DFT results

Ti3ZnCN (P-3m1), B substituting for C, 1 in 8 / SevenNet-0 (machine-learned potential) / substitution energy E_sub: 1.23 eV
ordered CuIn0.5Al0.5O2 (P2/m), Cl dopant on an O site (next to 1 Al, 1 Cu and 2 In), 1 in every 16 substituted / PBEsol / substitution energy E_sub: 4.02 eV